First-principles data

Mo(CO)6 adsorbed on amorphous SiO2 with 4.1 Si-CH3 per nm² (1.45 nm² cell) was studied in optB88-vdW//r2SCAN+rVV10 (remark: not checked against measurements; one patch of a glass that a learned potential made; the slab may have a lower form), where its molecular adsorption energy (negative if bound) equals -0.70 eV.